Within PET-OMat-S (machine-learned potential), TiWCo6 (P-6m2) is found to have an enthalpy of formation of -0.19 eV atom⁻¹.
Within PBEsol, Ga3Ni2 (P-3m1) is found to have an enthalpy of formation of -0.46 eV atom⁻¹.
NaLiNb2O6 (R3) was studied in PBEsol, where its enthalpy of formation equals -2.62 eV atom⁻¹.
SnZn2O3 (I4/mmm) was studied in PBE (remark: doubtful: it includes the strain energy of another functional's geometry), where its enthalpy of formation equals -0.98 eV atom⁻¹.